First-principles data

Compound  System  Method  Remark  Result
wurtzite ZnO(0001) slab between two NiAl(110) contacts held at equal potential  film thickness 8 cation planes, CsCl-type NiAl electrodes strained to the film, sharp interfaces, single domain, plane index increasing in the direction of P  r2SCAN+rVV10  not checked against measurements  out-of-plane polar cation–anion displacement in cation layer 1 0.67 Å; out-of-plane polar cation–anion displacement in cation layer 2 0.66 Å; out-of-plane polar cation–anion displacement in cation layer 3 0.65 Å; out-of-plane polar cation–anion displacement in cation layer 4 0.65 Å; out-of-plane polar cation–anion displacement in cation layer 5 0.65 Å; out-of-plane polar cation–anion displacement in cation layer 6 0.65 Å
Pca2_1 Hf0.5Zr0.5O2(111) ferroelectric capacitor with Rh(111) electrodes under short-circuit boundary conditions  6 cation planes thick, ordered alloy, fcc Rh strained to fit the film, abrupt single-domain model, polarization counted from cubic fluorite, with 1/2 O removed for each outermost cation at its top interface, polarized toward the top interface, planes counted from the interface that the polarization points away from  r2SCAN+rVV10  not checked against measurements  out-of-plane polar cation–anion displacement in cation layer 1 0.13 Å; out-of-plane polar cation–anion displacement in cation layer 2 0.17 Å; out-of-plane polar cation–anion displacement in cation layer 3 0.16 Å; out-of-plane polar cation–anion displacement in cation layer 4 0.16 Å; out-of-plane polar cation–anion displacement in cation layer 5 0.16 Å
wurtzite-phase Ga0.67Sc0.33N(0001) layer between two tungsten (110) contacts held at the same potential  8 cation planes thick, ordered alloy with zigzag chains of the rarer cation, bcc W strained to fit the film, single domain, planes counted from the interface that the polarization points away from  r2SCAN+rVV10  not checked against measurements; an interface reacted  out-of-plane polar cation–anion displacement in cation layer 1 0.85 Å; out-of-plane polar cation–anion displacement in cation layer 2 0.59 Å; out-of-plane polar cation–anion displacement in cation layer 3 0.59 Å; out-of-plane polar cation–anion displacement in cation layer 4 0.60 Å; out-of-plane polar cation–anion displacement in cation layer 5 0.60 Å; out-of-plane polar cation–anion displacement in cation layer 6 0.60 Å